Calculated properties

[r²SCAN] WSi2 (I4/mmm), W on Si's site paired with one Si vacancy (remark: this method missed its lab check on diffusion in compounds; a lower path may exist; uses lower magnetic states in which it wasn't relaxed; may not be converged with the cell's size): defect formation energy plus migration barrier along the c axis, stoichiometric crystal at 300 °C = 8.88 eV